{"compound": "zinc-blende indium phosphide", "system": "+1.2% shear deformation between [110] and [001]", "method": "r2SCAN", "mean NN distance [Å]": 2.553, "minimum first-shell coordination distance d_min of In [Å]": 2.553, "maximum first-shell In–neighbour separation r_max [Å]": 2.563}
{"compound": "CdBi2PbO6", "space_group": "No. 146", "method": "SevenNet-l3i5 (machine-learned potential)", "K0 [GPa]": 83}